Calculated properties

Crystal  Case  Method  Remark  ΔE of ligand uptake [eV]
adsorbate-free m-HfO2(-111)  reaction Hf(OiPr)* + iPrOH(g) → Hf(OiPr)2* + H* (on O) at a top Hf atom (originally bonded to 6 O), periodic surface cell, 1.31 nm² in area  r²SCAN+rVV10  not checked against measurements  -1.77
amorphous-phase Al2O3, θ(F) = 7.2 nm⁻²  reaction Al(hfac)2* + F* + Hhfac(g) → Al(hfac)3* + HF(g) at a top Al atom (originally bonded to 2 O and 2 F), periodic surface cell, 1.11 nm² in area  HSE06-D3(BJ)//r²SCAN+rVV10  not checked against measurements; a state may be metastable; crowded by its periodic images; one patch of a glass that a learned potential made; the surface is metastable, as it has a lower form  1.05
(11-20) face of alpha-AlF3  reaction AlH2* + F* + SiH4(g) → AlH3* + SiH3F(g) at a top Al atom (originally bonded to 5 F), periodic surface cell, 1.39 nm² in area  r²SCAN+rVV10  not checked against measurements; a state may be metastable  1.19
Ga2O3(010) (β phase, bare surface)  reaction Ga(acnac)2* + Hacnac(g) → Ga(acnac)3* + H* (on O) (acnac = 4-iminopent-2-en-2-olate) at a top Ga atom (originally bonded to 3 O), periodic surface cell, 1.37 nm² in area  r²SCAN+rVV10  not checked against measurements; a state may be metastable; crowded by its periodic images; the surface is metastable, as it has a lower form  -1.08
HfF4(100)  reaction Hf* + F* + Si(CH3)3(OCH3)(g) → Hf(OCH3)* + SiF(CH3)3(g) at a top Hf atom (originally bonded to 6 F), 1.52 nm² cell  HSE06-D3(BJ)//r²SCAN+rVV10  not checked against measurements  -0.60
HfF4(100) + 1 HfF4 unit  reaction Hf(CH3)* + F* + Al(CH3)3(g) → Hf(CH3)2* + AlF(CH3)2(g) at the added Hf atom (originally bonded to 6 F), periodic surface cell, 1.52 nm² in area  HSE06-D3(BJ)//r²SCAN+rVV10  not checked against measurements  0.42